Simulation summary

compound  system  method  Ru–H internuclear separation for the new bond in the first-listed product [Å]  MBO(Ru–H) for the new bond in the first product  net atomic charge of Ru in the first product by Hirshfeld partitioning [e]  distance between the newly bonded Si and O atoms in the second product [Å]  Mayer bond order (MBO) of the newly formed Si–O bond in the second product  Hirshfeld charge on Si in the second product [e]
gas-phase ligand exchange Ru(acac)2(CO)2 + SiH(CH3)3 → RuH(acac)(CO)2 + Si(CH3)3(OC(CH3)(CHC(CH3)(O)))  acac: acetylacetonate  ωB97X-D3(BJ)  1.54  0.95  0.36  1.68  1.01  0.45